DFT results

Q: What does HSE06 give for Ca1 Ge3 Mn3 O12 Si1 (space group R-3, No. 148) (constrained to the CaCu₃SiGe₃O₁₂ lattice)?
A: The computed band gap is 3.3 eV.